RbCuCoCl4 [P21/m] by r²SCAN+U+rVV10 => electron density of states mass 19 m_e, effective density of conduction states at 300 K 2.1e+21 per cm³, distance to the next conduction band of its spin 0.06 eV, hole mass 8.8 m_e, hole density of states mass 9.4 m_e, effective density of valence states at 300 K 7.2e+20 per cm³
C6H4CaN2O5 [P21/c] by r²SCAN+rVV10 => electron density of states mass 2.6 m_e, effective density of conduction states at 300 K 1.1e+20 per cm³, distance to the next conduction band 0.00 eV, hole mass 7.1 m_e, hole density of states mass 6.5 m_e, effective density of valence states at 300 K 4.1e+20 per cm³
LiSrAs [Pnma] by r²SCAN => electron density of states mass 0.66 m_e, effective density of conduction states at 300 K 1.3e+19 per cm³, distance to the next conduction band 0.39 eV, hole mass 0.51 m_e, hole density of states mass 0.58 m_e, effective density of valence states at 300 K 1.1e+19 per cm³
Ba3MnSb2O9 [C2/c] by r²SCAN+U => electron density of states mass 0.40 m_e, effective density of conduction states at 300 K 6.3e+18 per cm³, distance to the next conduction band of its spin 0.73 eV, hole mass 1.9 m_e, hole density of states mass 5.9 m_e, effective density of valence states at 300 K 3.6e+20 per cm³
K3HoBi2Se6 [C2/m] by r²SCAN+rVV10 => electron density of states mass 0.91 m_e, effective density of conduction states at 300 K 2.2e+19 per cm³, distance to the next conduction band 0.86 eV, hole mass 0.85 m_e, hole density of states mass 5.6 m_e, effective density of valence states at 300 K 3.3e+20 per cm³
NH4Zr2(PO4)3 [R3c] by r²SCAN => electron density of states mass 6.2 m_e, effective density of conduction states at 300 K 3.8e+20 per cm³, distance to the next conduction band 0.00 eV, hole mass 3.0 m_e, hole density of states mass 2.9 m_e, effective density of valence states at 300 K 1.3e+20 per cm³
Tl3MoO3F3 [R3] by r²SCAN => electron density of states mass 8.4 m_e, effective density of conduction states at 300 K 6.1e+20 per cm³, distance to the next conduction band 0.06 eV, hole mass 3.1 m_e, hole density of states mass 3.4 m_e, effective density of valence states at 300 K 1.6e+20 per cm³
K4Ag2AsP [Amm2] by r²SCAN+rVV10 => electron density of states mass 0.52 m_e, effective density of conduction states at 300 K 9.4e+18 per cm³, distance to the next conduction band 0.28 eV, hole mass 3.0 m_e, hole density of states mass 3.0 m_e, effective density of valence states at 300 K 1.3e+20 per cm³
SmTb2YN4 [P2/m] by r²SCAN => electron density of states mass 0.51 m_e, effective density of conduction states at 300 K 9.1e+18 per cm³, distance to the next conduction band 0.00 eV, hole mass 0.49 m_e, hole density of states mass 1.0 m_e, effective density of valence states at 300 K 2.6e+19 per cm³
Cs2TlVSe4 [I-42m] by r²SCAN+rVV10 => electron density of states mass 1.6 m_e, effective density of conduction states at 300 K 5.1e+19 per cm³, distance to the next conduction band 0.43 eV, hole mass 1.6 m_e, hole density of states mass 7.9 m_e, effective density of valence states at 300 K 5.5e+20 per cm³
LiLaNiSn [F-43m] by r²SCAN => electron density of states mass 3.3 m_e, effective density of conduction states at 300 K 1.5e+20 per cm³, distance to the next conduction band 1.51 eV, hole mass 0.40 m_e, hole density of states mass 2.4 m_e, effective density of valence states at 300 K 9.1e+19 per cm³
wurtzite CoO [P63mc] by r²SCAN+U => electron density of states mass 0.38 m_e, effective density of conduction states at 300 K 5.9e+18 per cm³, distance to the next conduction band of its spin 1.20 eV, hole mass 3.7 m_e, hole density of states mass 4.7 m_e, effective density of valence states at 300 K 2.6e+20 per cm³